Calculated properties

crystal	symmetry	system	functional	result	measured
CuIn<sub>2</sub>Ni	P2/m	in the unit cell of NiAuIn<sub>2</sub>	PBE	density of states N(E) averaged over approximately E<sub>F</sub> ± 0.4 eV 0.418 states/eV per atom	-
V2O2S	I41md	-	PBEsol	V/N 14.1 Å3/atom	-
C<sub>2</sub>SiZr	P6<sub>3</sub>mc	-0.75% uniaxial strain parallel to [0001]	r2SCAN	calculated band gap 1.14 eV	-
AsPt<sub>2</sub>Sb	P-6m2	(0001) biaxial strain, ε = -2%	PBEsol	ε<sub>⊥</sub> (normal to the (0001) plane) 2.253 %	-
Cd<sub>4</sub>Se<sub>3</sub>Te	P3m1	-	B3PW91	calculated band gap 1.14 eV	-
SSe<sub>3</sub>Zn<sub>4</sub>	Cm	Cm-ordered, unlike-pair fraction 46%	r2SCAN	mass density 5.029 g/cm^3; average distance from each atom to its closest neighbor 2.390 Å; unit cell dimension a 13.70 Å; lattice parameter b 7.913 Å; c-axis length 6.853 Å; β angle of the conventional unit cell 109.5 degrees	-
wurtzite GaP	-	-	GFN1-xTB (tight binding)	elastic stiffness coefficient c<sub>44</sub> 32.16 GPa; Poisson's ratio from the Hill-averaged bulk and shear moduli 0.262; empirically estimated Vickers hardness 5.910 GPa; longitudinal sound speed in the polycrystalline material 5.717 km s⁻¹; transverse wave speed c<sub>T</sub> in a polycrystalline solid 3.248 km s⁻¹; Debye temperature from elastic constants 380.6 K	GaP (F-43m): Poisson's ratio 0.31 (single crystal), longitudinal speed of sound 6.3 km/s, transverse speed of sound 3.75 km/s; GaP (zincblende, F-43m): Knoop hardness 964 kgf/mm², Debye temperature 460 K (300 K)
2H-Se<sub>2</sub>W	-	(0001) biaxial strain, ε = -1.6%	PBE+D3(BJ)	energy relative to the unstrained structure 7.810 meV/atom; average in-plane stress (tensile positive) -3.975 GPa	-